First-principles data

a-InZnO (In:Zn = 2:1), H atom (neighbours In at 1.98 Å (which has 5 O), In at 2.08 Å (4 O); nearest O at 2.63 and 2.67 Å) at an O vacancy holding two H (charge +2; as one H on metal and a hydroxyl; the missing O was bonded to 3 In and 1 Zn; nearest metals In at 2.1 Å, In at 2.1 Å, In at 2.6 Å, Zn at 2.9 Å and In at 3.2 Å) / r²SCAN (remark: such values missed their lab check, which had only other elements; a learned potential made the glass) / C_Q(²H) 0.028 MHz / η (EFG) 0.59
gaseous Hf(EtCp)(NMe2)2, name: bis(dimethylamido)(ethylcyclopentadienyl)hafnium / binary-encounter-Bethe (BEB) theory on G0W0 levels//ωB97X-D3(BJ) (remark: not checked against measurements) / maximum total ionisation cross section by electron impact 42.0 Å² / E(σ_max) for electron-impact ionization 70 eV
Cl adsorbed on clean Au(100), coverage 11.9 nm⁻², reaction Cl(g) → Cl(surface), A = 1.34 nm² per surface cell / r2SCAN+rVV10 (remark: this method missed its lab check; a rebuilt layer, which a real surface needn't reach) / average reaction energy from zero to this coverage -2.33 eV
near-interfacial O_i defect in an a-HfO2/a-Al2O3 stack, in amorphous HfO2, 4.4 Å away from interface 2, relaxed coordination 1 × Hf + 2 × O in charge state +2 and 3 × Hf in charge state -2 / TASK (remark: one site in one model; not converged with the cell's size; the same calculation in HSE06 missed its lab check) / Hubbard U of the defect level, U_eff, with q = 0 as the middle charge state 0.99 eV / Hubbard U of the defect level, U_eff, with q = -1 as the middle charge state -0.90 eV
monoclinic-phase (001) HfO2 on top of a-SiO2, Hf atom (bonded to 4 O at 1.94 to 2.23 Å and 1 Hf at 3.23 Å; 1.7 Å from the defect's centre; 1.0 Å into the monoclinic HfO2 from the interface) at an O vacancy (charge 0; 0.8 Å into the monoclinic HfO2 from the interface) in a stack / r2SCAN ΔSCF on HSE06 geometries (remark: atoms' shifts narrowly missed their lab check; one small model of the interface; the frozen core made Hf's shifts 21% too large in test molecules) / shift in the hafnium 4f binding energy from its average in the interior of the monoclinic HfO2 in the structure without the defect -0.73 eV
amorphous multicomponent oxide with In, Ga and Zn cations in a mole ratio of 3:1:1, Zn atom (bonded to 4 O; 3.51 Å from the defect) at interstitial H (charge +1; as a hydroxyl; nearest metals In at 2.6 Å, Ga at 2.7 Å, In at 2.7 Å, In at 2.9 Å and In at 3.0 Å) / HSE06 on r2SCAN geometries (remark: such values missed their lab check; a learned potential made the glass; the sign means little, as η is near 1) / ⁶⁷Zn C_Q -27.5 MHz
diamond cubic silicon, defect pair of Se at a substitutional site and the Ni interstitial (Se_{Si}–Ni_{i}), lowest formation energy configuration for each q / r²SCAN / lowest principal elastic dipole moment at charge 0 (positive sign: defect expands the lattice) 1.9 eV / intermediate principal elastic dipole component, charge 0 (sign convention: positive = expansive) 2.4 eV / maximum eigenvalue of the elastic dipole tensor Pij for q = 0 (positive = expansive) 8.1 eV
OH-terminated α-cristobalite SiO2(101) with 4.9 single Si-OH groups per nm², band of the O-H stretch of weakly hydrogen-bonded OH bonded to Hf and Si (one mode per cell) at the reacting site after the step Ga-O-H* + HfCl4 → Ga-O-HfCl3* + HCl (earlier: GaMe3 binds at O-H and loses Me as CH4, then H2O replaces the grafted group's Me with OH, releasing CH4 (twice)), A_cell = 1.6 nm² / PBEsol (remark: such values missed their lab check in r2SCAN+rVV10; another conformer than in r2SCAN+rVV10; the product may have lower forms) / harmonic frequency 3367 1/cm
baddeleyite-type hafnia, defect pair of Zr on the Hf site and an O self-interstitial (Zr_{Hf}–O_{i}), charge -1, spin 1/2, about C1 symmetry, nucleus: Zr with 8 O at 2.06 to 2.38 Å, part of the defect, 2.35 Å from the atom with the most spin / DD-PBE0 on HSE06 geometries (remark: this charge is never the stable one; the isotropic part is numerically unsure by about 3 MHz; the isotropic part lacks core polarization) / ⁹¹Zr isotropic hyperfine coupling constant 4.01 MHz
a-GaZnO (Ga:Zn = 5:1), O atom (neighbours Ga at 1.84 Å (which has 4 O), Ga at 1.84 Å (4 O), Zn at 2.06 Å (4 O); 2.35 Å from the defect) at an O vacancy (charge +2; the missing O was bonded to 3 Ga and 1 Zn; nearest metals Zn at 2.3 Å, Ga at 2.4 Å, Ga at 2.5 Å, Ga at 2.6 Å and Ga at 3.2 Å), spectral broadening 1 eV, measured ZnO peak used as the energy calibration standard / r2SCAN with half a core hole (remark: such values missed their lab check; a learned potential made the glass; includes a lasting rearrangement of the glass) / photon energy at which the O K-edge absorption cross section first reaches 0.25 Mb 532.69 eV / O K-edge absorption centroid position in the 528–548 eV window 539.07 eV / O K-edge NEXAFS peak position (1st of 3) 534.6 eV / hν at the 2nd of 3 O K-edge absorption maxima 538.1 eV / O K-edge XANES peak position (peak 3 of 3) 542.9 eV
baddeleyite (zirconium dioxide), defect pair of Ti on the Zr site and a vacancy on the O sublattice (Ti_{Zr}–V_{O}), charge -1, spin 1/2, on the O site with 3 Zr at a mean 2.09 Å, about C1 symmetry, nucleus: O with 2 Zr at 2.03 to 2.05 Å and 1 Ti at 2.06 Å, 2.06 Å from the atom with the most spin / HSE06 / a_iso(¹⁷O) 5.06 MHz / uniaxial hyperfine constant b of the oxygen-17 nucleus (A∥ = a + 2b) -1.73 MHz / ¹⁷O quadrupolar coupling constant CQ 0.60 MHz / quadrupole asymmetry parameter 0.67 / Voronoi atomic spin population ρ 0.009 electrons / s-projected spin magnetization within the atom's PAW sphere -0.001 electrons
GaN(10-10) fully covered with Ga-NH2 and N-H groups (one NH2 per top Ga, one H per top N), O atom (bonded to N and Ga of the surface; accepting an H bond from N) of reacted atomic O (turned into H2NO (with NH2 from the slab, on Ga)), coverage = 1.01/nm2 / r2SCAN+rVV10 (remark: other products may be lower) / r(O_ads–N_surf) 1.45 Å / r(O_ads–Ga_surf) 1.85 Å / d(H···A) of the H-bond accepted from N 2.18 Å / height relative to the topmost heavy atom of the surface before adsorption 0.0 Å
niobium nitride Nb4N3 (I4/mmm), diffusion of interstitial H, excluding tunneling effects, slowest principal axis of D, parallel to [001] / r2SCAN+rVV10 + harmonic transition-state theory on rescaled r2SCAN geometries and vibrations (remark: not checked against measurements; a lower path may have been missed) / log₁₀ D (D in m²/s) at 100 °C -53.3 / log₁₀ D (D in m²/s) at 400 °C -31.7 / log₁₀ D (D in m²/s) at 800 °C -21.8 / diffusion activation energy Q (from the slope of the Arrhenius plot at 400 °C) 3.57 eV / log10 D0 (D0 in m²/s, T = 400 °C) -4.9
Al(CH3)3* → Al(CH3)2* + CH3* step on a mixed Al/Rh-terminated RhAl(110) slab carrying 3.0 co-adsorbed CH2CHCH2 per nm², lateral cell area: 1.01 nm² / r2SCAN+rVV10//rev-vdW-DF2 (remark: the same calculation in rev-vdW-DF2 missed its lab check on clean surfaces' barriers; the barrier may be too high, as the path starts above the reactants' lowest state; the saddle has no imaginary mode on a rigid slab; the layer rearranges into a higher form than its reference, and a lower one may exist; the clean surface's value is doubtful) / change in transition-state energy from the clean surface, with both energies relative to the gas 1.16 eV
H-terminated Ge(110) (one H per surface Ge atom), etch step (*Ge)(*GeH)2GeH + F2(g) → (*Ge)(*GeH)2GeF + HF(g) (F2 replacing H), 1.36 nm² slab model / r2SCAN+rVV10 / change in zero-point energy from isolated reactants to isolated products 0.04 eV
gaseous Pt(C2Me2)(CO)2, name: (2-butyne)dicarbonylplatinum / ωB97M-V//ωB97X-D3(BJ) / energy of the optimised cation relative to the vertically ionised molecule -0.29 eV